Re [P6₃/mmc], osmium impurity atoms dissolved by optB86b-vdW on r²SCAN geometries (remark: the same calculation in r2SCAN missed its lab check on differences between solutes) => equilibrium Ea for diffusion via vacancies, from the ground-state site 5.51 eV
Al [Fm3̄m], copper impurity atoms dissolved by r2SCAN (remark: this method missed its lab check on differences between solutes) => equilibrium Ea for diffusion via vacancies, from the ground-state site 1.38 eV
Os [P63/mmc], dissolved Li by PBEsol on r²SCAN geometries (remark: the same calculation in r2SCAN missed its lab check on differences between solutes) => equilibrium Ea for diffusion via vacancies, from the ground-state site 6.07 eV
Ag [Fm3̄m], aluminum impurity atoms dissolved by r2SCAN (remark: this method missed its lab check on differences between solutes) => equilibrium Ea for diffusion via vacancies, from the ground-state site 1.31 eV
Ta [Im3̄m], cadmium impurity atoms dissolved by PBEsol on r²SCAN geometries (remark: the same calculation in r2SCAN missed its lab check on differences between solutes) => equilibrium Ea for diffusion via vacancies, from the ground-state site 3.91 eV